DFT results

In4AlSb5 in R-3m by PET-MAD-S 1.6 (machine-learned potential) -> elastic modulus C44 37.73 GPa, VRH Poisson's ratio 0.292, longitudinal sound speed in the polycrystalline material 3.603 km/s, transverse wave speed cT in a polycrystalline solid 1.954 km/s, elastic Debye temperature θD 216.0 K
LaAlH6 in R-3m by r2SCAN -> elastic modulus C44 10.67 GPa, VRH Poisson's ratio 0.304